First-principles data

We ran DD-RSH-CAM on interstitial F in zinc-blende ZnS (space group F-43m) and found that its distance from the F atom to its nearest neighbour, S (charge +1) is 1.65 Å and its distance from the F atom to its nearest neighbour, Zn (charge -1) is 2.15 Å.